We ran r2SCAN+rVV10 on La3BiTe3 in R-3 and found that its nearest neighbours (La–Te) is 3.20 Å and its nearest neighbours (La–Bi) is 3.32 Å. We ran r2SCAN on Ba3MgTe2O9 in P-3m1 and found that its nearest neighbours (Te–O) is 1.96 Å, its nearest neighbours (Mg–O) is 2.14 Å and its nearest neighbours (Ba–O) is 2.91 Å. When CaEuCl4 in Cmmm is calculated with r2SCAN+rVV10, the nearest neighbours (Ca–Cl) is 2.72 Å and the nearest neighbours (Eu–Cl) is 2.84 Å. When Y2ScRu5B2 in P4/mbm is calculated with r2SCAN, the nearest neighbours (Ru–B) is 2.22 Å, the nearest neighbours (Sc–Ru) is 2.75 Å and the nearest neighbours (Y–B) is 2.77 Å. We ran r2SCAN on VFeNi14 in P4/mmm and found that its nearest neighbours (Ni–Ni) is 2.47 Å, its nearest neighbours (V–Ni) is 2.47 Å and its nearest neighbours (Fe–Ni) is 2.48 Å. We ran r2SCAN on La6CoGe2S14 in P3 and found that its nearest neighbours (Ge–S) is 2.18 Å, its nearest neighbours (Co–S) is 2.57 Å and its nearest neighbours (La–S) is 2.85 Å. We ran r2SCAN on Sr2Au15Sn2 in R-3m and found that its nearest neighbours (Au–Au) is 2.80 Å, its nearest neighbours (Sn–Sn) is 2.82 Å and its nearest neighbours (Sr–Au) is 3.32 Å. When S2Cl2 in Fdd2 is calculated with r2SCAN+rVV10, the nearest neighbours (S–S) is 1.93 Å and the nearest neighbours (S–Cl) is 2.10 Å.